formula  symmetry  case  functional  remark  result
MgZn7Se8  F-43m  Sb on Zn's site, an ordered alloy, on the 4b site with 4 Se neighbours at a mean 2.47 Å  DD-RSH-CAM  -  full width at half maximum of the emission band at room temperature for hole capture at charge 0 0.42 eV
indium aluminum arsenide (InAl3As4)  P-43m  substitutional K on the In site, ordered phase of the alloy  DD-RSH-CAM  -  full width at half maximum of the emission band at room temperature for electron capture at charge -1 0.24 eV
tetragonal barium titanium oxide  -  substitutional Pt on the Ti site  DD-RSH-CAM  the perfect host is probably unstable at 0 K; a charge may not be stable  full width at half maximum of the emission band at room temperature for hole capture at charge -1 0.85 eV